Hf2Si (dihafnium silicide) (space group I4/mcm, tetragonal), (N_i + Vac_Hf) complex by RPBE (remark: not checked against measurements) → relative formation energy of N (most stable site = 0) under extreme Hf-rich conditions, at which a native defect forms at no energy cost 4.66 eV, relative formation energy of N (most stable site = 0) under extreme Si-rich conditions, at which a native defect forms at no energy cost 2.34 eV, formation energy relative to the most stable N site, at the midpoint of the chemical potential range 3.35 eV
Al3Zr (zirconium trialuminide) (space group I4/mmm, tetragonal), (N_i + Vac_Al) complex, vacancy on the 4e Al site, D023 structure by RPBE (remark: not checked against measurements) → relative formation energy of N (most stable site = 0) under extreme Al-rich conditions, at which a native defect forms at no energy cost 1.67 eV, relative formation energy of N (most stable site = 0) under extreme Zr-rich conditions, at which a native defect forms at no energy cost 0.13 eV, formation energy relative to the most stable N site, at the midpoint of the chemical potential range 0.54 eV
Al4 Ca1 (space group I4/mmm, tetragonal), defect formed when N substituted on the Al site rearranges, begun on the 4d Al site by GGA-PBEsol (remark: not checked against measurements; a host atom left its site as it relaxed) → relative formation energy of N (most stable site = 0) under extreme Al-rich conditions, at which a native defect forms at no energy cost 0.48 eV, relative formation energy of N (most stable site = 0) under extreme Ca-rich conditions, at which a native defect forms at no energy cost 0.00 eV, formation energy relative to the most stable N site, at the midpoint of the chemical potential range 0.22 eV
Al3 Pd2 (space group P-3m1, trigonal), (N_i + Vac_Al) complex, vacancy on the 1a Al site by r²SCAN (remark: not checked against measurements; a lower pair with a displaced host atom isn't counted; only metastable, as the same atoms are lower as a pair) → relative formation energy of N (most stable site = 0) under extreme Pd-rich conditions, at which a native defect forms at no energy cost 2.06 eV, relative formation energy of N (most stable site = 0) under extreme Al-rich conditions, at which a native defect forms at no energy cost 3.46 eV, formation energy relative to the most stable N site, at the midpoint of the chemical potential range 2.58 eV
Al3Sc (scandium trialuminide) (space group Pm-3m, cubic), (N_i + Vac_Sc) complex by RPBE (remark: not checked against measurements) → relative formation energy of N (most stable site = 0) under extreme Al-rich conditions, at which a native defect forms at no energy cost 0.00 eV, relative formation energy of N (most stable site = 0) under extreme Sc-rich conditions, at which a native defect forms at no energy cost 2.03 eV, formation energy relative to the most stable N site, at the midpoint of the chemical potential range 0.92 eV